## intermetallic LuAuAl [P-62m, No. 189]
PBEsol results
net magnetic moment μ: 0.00 μB per atom

## zirconium tin nitride Zr$_5$Sn$_3$N [P6$_3$/mcm, No. 193]
r²SCAN results
net magnetic moment μ: 0.00 μB per atom

## Fe15RuP64 [C2]
r²SCAN results
net magnetic moment μ: 0.00 μB per atom

## intermetallic RaCa$_2$Pt [Cmcm, No. 63]
r2SCAN+rVV10 results
net magnetic moment μ: 0.00 μB per atom